r2SCAN run on BaAg2SnS4 in I222 finished: electron band mass = 0.33 m₀
r2SCAN+rVV10 run on CsCuTeBr₆ in C2 finished: electron band mass = 5.70 m₀